AlTcTi$_2$ (Cmcm), (001) surface
functional: r²SCAN
surface energy σ: 2.45 J/m²

In12Ga11Sn2P23 (Pmm2)
functional: r2SCANh
total magnetic moment per atom: 0.00 μB per atom

Mo$_4$W$_4$Al$_2$Mg$_7$N$_{18}$H$_2$ (P$\bar{3}$m1)
functional: HSE06
theoretical bandgap: 0.77 eV

CaNa$_2$Si (F$\bar{4}$3m)
functional: r²SCAN
formation energy: -0.14 eV/atom

Cu$_2$IBr$_3$ (Imm2), (013) surface
functional: r²SCAN
surface energy σ: 0.07 J/m²

TlCoRhO4 (Pnma)
functional: r²SCAN
largest atom-resolved magnetic moment: 1.58 Bohr magnetons
magnetisation μ$_{0M}$: 0.00 T
absolute value of the spin polarization at E$_F$: 0.00 %
ferromagnetic stabilization energy relative to the lowest competing magnetic order: -55 meV per magnetic atom

FeKSiO$_4$ (Cc)
functional: r2SCAN+U
total magnetic moment per atom: 0.00 μB per atom

CdPoO$_3$ (R$\bar{3}$), (0001) surface
functional: r²SCAN
surface energy σ: 0.53 J/m²